- SiO2 model cluster Si(OSiH3)(OH)2-OSiH3 at the first transition state of its silicon–oxygen bond cleavage by HF in aqueous medium, no further explicit waters, etchant at 1 mol/L, associative path; at this point: Si-F forms and H transfer: B3LYP-D4/C-PCM internuclear distance of the scissile Si–O bond to the leaving group 1.629 Å, imag. freq. (abs. value) 320 cm⁻¹, interatomic distance r(Si-F) for the developing bond 2.239 Å, angle between the incoming and leaving groups at the reaction center 166 deg
- L12 Al3Li, r2SCAN structure: LAK ballistic-limit conductance per cross-sectional area, current crossing the (001) plane 0.897 ×10¹⁵ S/m², ballistic-limit conductance per cross-sectional area, current crossing the (110) plane 0.904 ×10¹⁵ S/m², ballistic-limit conductance per cross-sectional area, current crossing the (111) plane 0.880 ×10¹⁵ S/m²
- aqueous-phase rupture of the Si–O linkage in SiF3-OSiH3, a cluster mimicking SiO2, by OH⁻ in the presence of N(CH3)4⁺, 3 further explicit waters, etchant at 1 mol/L, its parts already together, an alternative to the lowest path found, associative path: ωB97M-V/SMD//B3LYP-D4 (remark: this method missed its lab check; rough, as a constrained structure stands in for a saddle) overall free-energy barrier ΔG‡ (25 °C, largest climb from the reactants or any earlier minimum) 80.2 kJ/mol
- amorphous InGaZnO4 of low density (4.75 g/cm³), O atom (bonded to 3 In and 1 Zn at 2.08 to 2.27 Å), defect-free, quenched sample 3: r²SCAN with semicore states (remark: such values missed their lab check; a learned potential made the glass) NQCC C_Q for ¹⁷O 1.87 MHz